Simulation summary

* isolated neutral He–Na diatomic system, lowest-energy electronic solution found, classical scattering integral over the repulsive part of the pair potential, energy as E<sub>CM</sub>: scalar-relativistic PBE0 (remark: not checked against measurements) σ<sub>MT</sub>(E = 100 eV) 0.970 Å², σ<sub>MT</sub>(E = 300 eV) 0.355 Å², σ<sub>MT</sub>(E = 1000 eV) 0.111 Å², σ<sub>MT</sub>(E = 3000 eV) 0.0312 Å²
* the gas-phase dissociation VF4 → VF3 + F: B2GP-PLYP-D3(BJ)//ωB97X-D3(BJ) (remark: not checked against measurements; a structure keeps a stray imaginary mode) bond dissociation energy (BDE) at 0 K 4.64 eV
* gas-phase reaction MoPhF5 → MoF5 + Ph: a collision-limit estimate on PBE0-D3(BJ) (remark: not checked against measurements) log10 of an upper bound on the high-pressure rate constant in s⁻¹ at 200 °C 4.5, log10 of an upper bound on the high-pressure rate constant in s⁻¹ at 300 °C 7.1, log10 of an upper bound on the high-pressure rate constant in s⁻¹ at 400 °C 9.0
* dissociative electron attachment to gas-phase GeHCl yielding H⁻ and GeCl: B2GP-PLYP-D3(BJ)//ωB97X-D3(BJ) (remark: not checked against measurements) E<sub>th</sub> (thermochemical, 0 K) 2.19 eV
* isolated neutral F–Cu diatomic system, lowest electronic state identified: scalar-relativistic r2SCAN energy of the HOMO with the atoms 0.45 Å apart -7.89 eV, energy of the HOMO with the atoms 0.5 Å apart -7.95 eV, energy of the HOMO with the atoms 0.6 Å apart -6.92 eV, energy of the HOMO with the atoms 0.7 Å apart -6.21 eV, energy of the HOMO with the atoms 0.8 Å apart -5.94 eV, energy of the HOMO with the atoms 0.9 Å apart -5.95 eV
* CH3NCH2 adsorbed on Si-terminated PtSi(011) (axes b < a < c): rev-vdW-DF2 vibrational zero-point energy change accompanying adsorption 0.06 eV, sum of net atomic Bader charges over the adsorbate -1.23 e, adsorption-induced work function change at a coverage of one adsorbate per 1.58 nm² -0.46 eV, upper end of the adsorbate's harmonic vibrational spectrum 2998 cm-1
* amorphous In-Ga-Zn oxide (In:Ga:Zn = 2:3:1), Zn atom (bonded to 4 O; 3.61 Å from the defect) at an O vacancy (charge 0; the missing O was bonded to 1 In and 2 Ga; nearest metals In at 1.4 Å, Ga at 2.0 Å, Ga at 2.5 Å, Zn at 3.5 Å and Ga at 3.5 Å): HSE06 on r2SCAN geometries (remark: such values missed their lab check; a learned potential made the glass) ⁶⁷Zn NMR quadrupolar coupling parameter C_Q -24.0 MHz
* W (tungsten) in Im-3m, iridium on a lattice site (Ir<sub>W</sub>): RPBE + defect scattering theory specific residual resistivity (dilute limit) 8.69 μΩ cm per at.%
* isolated neutral Si–Sn diatomic system, for the lowest-energy unrestricted determinant found: scalar-relativistic MP2 (remark: unlike r2SCAN's) 2M_S at R = 0.5 Å 0.00, 2M_S at R = 2 Å 0.00
* an isolated pair of neutral Y and Zr atoms, lowest electronic state found, relative to the separate atoms: scalar-relativistic PBE0 (remark: not checked against measurements) interatomic potential at 0.3 Å 9651.9 eV, interatomic potential at 0.35 Å 6456.6 eV, interatomic potential at 0.4 Å 4552.4 eV, interatomic potential at 0.45 Å 3295.7 eV, interatomic potential at 0.5 Å 2351.7 eV, interatomic potential at 0.6 Å 1287.3 eV
* reaction Ru(Me-amd)2* + O* → Ru(Me-amd)* + CH3NC(CH3)(O)NCH3* on Ru(10-15), Me-amd: N,N'-dimethylacetamidinate: RPBE//rev-vdW-DF2 (remark: the saddle is only one stage's, and another may be higher; the barrier may be too low, as DFT didn't follow the whole path; the barrier may be far too high, as the path may not begin at the reactant's lowest pose; DFT didn't follow the whole path) E<sub>act</sub> vs. separately adsorbed reactants 2.20 eV
* Ni3Sn-type lanthanum trialuminide in P6<sub>3</sub>/mmc, r²SCAN geometry: LAK + Boltzmann transport with a constant mean free path (remark: the same calculation in r2SCAN missed its lab check; the mean Hall coefficient's sign depends on the scattering that is assumed; so anisotropic that a polycrystal's value can lie far from the mean) ordinary Hall effect (OHE) coefficient in a weak a-axis magnetic field at 295 K (negative for electrons) 2.76 ×10⁻¹⁰ m³/C, low-field ordinary Hall coefficient R<sub>H</sub> at 295 K for B ∥ c -9.15 ×10⁻¹⁰ m³/C, ordinary Hall coefficient R<sub>0</sub> in the weak-field limit at 295 K, averaged over directions (negative for electron-like carriers) -1.21 ×10⁻¹⁰ m³/C
* aqueous species Mn(OH)<sub>3</sub>(H<sub>2</sub>O)⁻, distorted tetrahedral, sextet: B3LYP-D4/C-PCM with no outer waters Mn–O(hydroxo) bond length 2.019 angstrom, manganese–water bond length 2.287 angstrom
* amorphous SiO2 with 4.1 OH per nm², reaction O-[C8H11O2Si]* + HfCp(NMe2)3 → O-Hf(C5H5)(NMe2)2* + [C8H11O2Si]NMe2 (HfCp(NMe2)3 = (cyclopentadienyl)tris(dimethylamido)hafnium) at a full inhibitor layer of trimethoxy(phenyl)silane (bound by SiPh(OMe)3 + H* → SiC8H11O2* + CH4O; 2.1 per nm²), less one molecule per cell,, 1.45 nm² cell, gas at 10 Pa: transition-state theory on optB88-vdW//r2SCAN+rVV10 (remark: not checked against measurements; an unconfirmed saddle; one patch of a glass that a learned potential made; the reference layer relaxed to a lower form; the slab has a lower form; with estimated vibrations) lg(r<sub>net</sub> / s⁻¹) per site, competing pathways excluded, T = 150 °C -10.4, lg(r<sub>net</sub> / s⁻¹) per site, competing pathways excluded, T = 250 °C -8.2, lg(r<sub>net</sub> / s⁻¹) per site, competing pathways excluded, T = 350 °C -7.4
* amorphous InGaZnO4, Ga atom (with a share of the trapped electrons; neighbours O at 1.84, 1.88 and 1.89 Å; nearest metal In at 2.63 Å; 2.2 Å from the defect) at an O vacancy holding one H (charge -1; as H on metal; the missing O was bonded to 1 In and 3 Ga; nearest metals Ga at 2.0 Å, Ga at 2.2 Å, Ga at 2.5 Å, In at 2.5 Å and In at 2.9 Å): HSE06 ΔSCF on r2SCAN geometries (remark: not checked against measurements; a learned potential made the glass; metals trap two of the electrons, and in HSE06 such forms are almost never as stable as charge +1; without the cell's charged background, about 0.2 eV higher per unit of positive charge) Ga 2p chemical shift in binding energy, referenced to the average of all Ga sites in the defect-free film -0.30 eV
* AlMe3 adsorbed on 4H-SiC(000-1), with one H on each top C atom, adsorbed as the whole molecule, 1.02 per square nanometre: RPBE-D3//r2SCAN+rVV10 (remark: not checked against measurements; counts from the monomer, though the vapour can be largely dimers) energy of adsorption, negative when adsorption is favorable -0.52 eV
* SO<sub>2</sub>Cl⁺ + Cl + 2e⁻ channel in electron ionization of gaseous SO<sub>2</sub>Cl<sub>2</sub>: CCSD(T)//ωB97X-D3(BJ) (remark: not checked against measurements) E<sub>th</sub> (thermochemical, 0 K) 12.39 eV
* ZrSi<sub>2</sub> (zirconium disilicide) in Cmcm, Zr-rich by 0.2 at.%: PBEsol + dilute-defect thermodynamics (remark: the same calculation in r2SCAN missed its lab check on diffusion in compounds; a lower path may exist) E<sub>a</sub>,eff for V_Zr-mediated diffusion along [001] at 300 °C (formation + migration) 8.70 eV, effective E<sub>a</sub> of diffusion by the divacancy mechanism at 300 °C, c direction, sum of formation and migration energies 5.98 eV, effective diffusion activation energy, interstitial Zr, c direction, 300 °C, including formation and migration contributions 4.63 eV
* gaseous SiF4(NHMe2): PBE0-D3(BJ) interatomic distance between the central silicon atom and the fluorine atom of the ligand 1.601 angstrom, interatomic distance between the central silicon atom and the nitrogen atom of the ligand 2.066 angstrom, intrinsic atomic orbital (IAO) charge of the central Si atom 2.02 e, central-atom Si charge from Bader charge analysis 3.33 e
* Ti(0001) with a terrace Br coverage of 3.4 nm⁻², etch step *TiBr + *Br → TiBr2(g) (the Ti is an adatom, and takes Br from the terrace), A = 1.19 nm² per surface cell: rev-vdW-DF2//r2SCAN+rVV10 (remark: not checked against measurements; its electronic state is in doubt; r2SCAN+rVV10's magnetism here may be an artefact) reaction energy with the adsorbed products as the final state 0.04 eV
* interstitial O in amorphous In-Ga-Zn oxide (In:Ga:Zn = 3:1:2), at a site where it rests at charge 0 as a peroxide ion, with O bonded to Ga at 1.95 Å, Zn at 2.38 Å, and O bonded to Zn at 1.98 Å, In at 2.40 Å, In at 2.50 Å, Fermi level at the conduction band minimum, against ½O2: HSE (remark: a learned potential made the glass; not checked against measurements, and a related check on crystals missed; a single hole may be bound too weakly; one site in one model; includes a lasting rearrangement of the glass) defect formation energy E^f[X^q] for q = -1 0.33 eV
* AlN(10-10) surface with each top-layer Al capped by one NH<sub>2</sub> and each top-layer N by one H, band of the antisymmetric C-H stretch of CH3 bonded to Si (6 modes per cell) at the reacting site after the step N-H* + SiMe3(NMe2) → N-SiMe3* + HNMe2, A<sub>cell</sub> = 0.9 nm²: rev-vdW-DF2 (remark: the product may have lower forms) average length of the bonds undergoing the stretching vibration 1.103 angstrom
* gaseous SiF(NH2), name: amidofluorosilicon: CCSD(T)//ωB97X-D3(BJ) (remark: not checked against measurements; the ion is at best metastable) EA_ad -0.33 eV, vertical electron detachment energy of the anion 0.46 eV
* the gas-phase dissociation GeCl2(NMe2)2⁻ → GeCl(NMe2)2 + Cl⁻: ωB97M-V//ωB97X-D3(BJ) (remark: not checked against measurements) energy of dissociation at 0 K 1.41 eV